First-principles data

Compound & Symmetry & Case & Method & Remark & Result \\
\hline
cubic Ge & Fd-3m & Cu substituting for Ge at the 30° Shockley partial, Burgers vector 1/6⟨112⟩, line along ⟨110⟩, glide plane (111), core structure: glide set, with its core atoms paired along the line, one defect per 16.1 Å of line & dielectric-dependent r²SCAN hybrid on r²SCAN geometries & the same calculation in r2SCAN missed its lab check in Si; an electronic state is unsure & binding energy to the dislocation (positive if they attract, Fermi level at mid-gap, charge -1 at the core and -2 in the bulk) 1.10 eV \\
LuCuSn & P63mc & r2SCAN structure & LAK & - & product ρλ of resistivity and mean free path (constant mean free path, along a) 46.7 ×10⁻¹⁶ Ω m²; product ρλ of resistivity and mean free path (constant mean free path, along c) 110 ×10⁻¹⁶ Ω m²; product ρλ of resistivity and mean free path (constant mean free path, from the conductivity's mean over directions) 57.8 ×10⁻¹⁶ Ω m² \\
SiO$_{2}$(101) (α-cristobalite, 4.9 OCH$_{3}$/nm²) & - & band of the antisymmetric deformation of CH3 bonded to O (mixed with the umbrella of CH3 bonded to O; 16 modes per cell), cell area 1.6 nm² & rev-vdW-DF2 & such values missed their lab check in r2SCAN+rVV10 & harmonic wavenumber (intensity-weighted mean) 1444 cm-1 \\
amorphous In-Ga-Zn oxide (In:Ga:Zn = 3:1:2) & - & O atom (bonded to 2 In and 1 Ga; 3.99 Å from the defect) at interstitial H (charge +1; as a hydroxyl; nearest metals Zn at 2.3 Å, Ga at 2.4 Å, Zn at 2.7 Å, In at 2.8 Å and Ga at 2.9 Å) & DFT-r2SCAN & such values missed their lab check; a learned potential made the glass & quadrupole coupling C_Q of ¹⁷O 5.41 MHz; field-gradient asymmetry η 0.35 \\
SiH2I2 adsorbed on Si-terminated tetragonal MoSi2(112) precovered with 16.9 Si per nm² & - & 1.24 nm² cell & RPBE//rev-vdW-DF2 & the same calculation in rev-vdW-DF2 missed its lab check on clean surfaces; the surface itself rearranges; the layer rearranges into a lower form than its reference; the layer has a lower arrangement that the search missed & adsorption energy (negative if bound) 0.28 eV; change in adsorption energy from the clean surface (positive if weaker) 0.11 eV \\
(2,4-dimethylpentadienyl)(ethylcyclopentadienyl)ruthenium adsorbed on bare Ru(0001) & - & coverage 0.99 per nm², intact & rev-vdW-DF2 & partly dissociated, with a bond stretched by over 18% & shortest bond from adsorbate Ru to surface Ru 2.59 Å \\
β-Si$_{3}$N$_{4}$(0001) slab terminated by 6.0 NH$_{2}$ and 6.0 NH per square nanometer of surface & - & surface N atom (bonded to 2 H, and to F of the adsorbate; donating an H bond to F, donating an H bond to N; 1.6 Å above the adsorbate-free surface's top heavy atom) beside reacted F2 (split into FH2N (with NH2 from the slab, with no bond to the surface) and F (on Si)), adsorbed at an areal density of 0.67/nm² & PBEsol ΔSCF on r²SCAN+rVV10 geometries & its lab check passed, but had no case like this; other products may be lower; less sure, as electrons probably drifted into a level that the hole pulls down & core-level N 1s binding energy (from the vacuum level of the adsorbate-free surface, calibrated to one measured line) 405.00 eV; core-level N 1s binding-energy shift (relative to the substrate's own line) 4.45 eV \\
monoclinic CuAl & C2/m & Al_Cu–Cu_i complex, lowest-energy configuration found, unit cell with β = 125° & r²SCAN + dilute-defect thermodynamics with r²SCAN vibrations & not checked against measurements & log10 of the equilibrium concentration per lattice site at 400 °C (stoichiometric crystal) -5.9; log10 of the equilibrium concentration per lattice site at 400 °C (0.2 at.% excess Al) -5.3; log10 of the equilibrium concentration per lattice site at 400 °C (0.2 at.% excess Cu) -6.4 \\
gas-phase reaction e + BeO → O⁺ + Be + 2e & - & - & r²SCAN-D4//ωB97X-D3(BJ) & not checked against measurements & thermochemical threshold energy at 0 K 18.41 eV \\
O-site Cl dopant in amorphous InGaZnO (In/Ga/Zn = 4/2/3) & - & mean of the values at the individual sites & DFT-r2SCAN & a learned potential made the glass; not checked against measurements & reaction energy of filling the O vacancy (negative if favourable) (from ½Cl2, charge 0 when empty and +1 when filled, Fermi level at the conduction band minimum) -2.00 eV; reaction energy of filling the O vacancy (negative if favourable) (from ½Cl2, charge +2 when empty and +1 when filled, Fermi level at the conduction band minimum) -1.37 eV \\
the gas-phase oxidative addition Rh(CH2CHCH2)(CO)2 + SiH2Cl2 → Rh(CH2CHCH2)(SiH2Cl)Cl(CO)2 & - & - & r²SCAN-D4//ωB97X-D3(BJ) & the same calculation in ωB97M-V missed its lab check on transition metals' reaction enthalpies; a species has a lower, rearranged form & reaction enthalpy at 298 K 15.3 kJ/mol \\
a-InGaZnO$_{4}$ & - & O atom (bonded to 1 In and 2 Ga; to 1 In, 2 Ga and 1 Zn without the defect; 2.49 Å from the defect) at an O vacancy holding one H (charge +1; as H on metal; the missing O was bonded to 2 In, 1 Ga and 1 Zn; nearest metals Ga at 1.7 Å, In at 2.4 Å, Zn at 2.6 Å, In at 2.8 Å and Zn at 3.2 Å) & LAK on r²SCAN geometries & such values missed their lab check; a learned potential made the glass & quadrupole coupling C_Q of ¹⁷O 4.90 MHz \\